DFT results

[r2SCAN meta-GGA] (1 0 0)-oriented tetragonal MgHf2Ni2 surface (space group P4/mbm), 14.4 Å film: WF = 3.9 eV